Computed values

NH2 adsorbed on θ-TaN(0001), with a full layer of NH in the places of the next N, coverage 1.12 per nm², intact; RPBE (remark: an idealized termination; at best metastable, as a reacted form is lower in r2SCAN+rVV10; a bond of the surface opens); shortest bond from adsorbed N to substrate N: 1.44 Å